Calculated properties

Within r2SCAN+rVV10, an F atom (bonded to C; one of 2 alike) of intact adsorbed CHF3 on β-Si3N4 (0001) surface without adsorbates (coverage 0.67 per nm²) (remark: the surface is metastable, as it has a lower form; at best metastable, as a reacted form is lower) is found to have a d_F-C of 1.29 Å and a height above the topmost non-hydrogen atom of the adsorbate-free surface of 2.5 Å.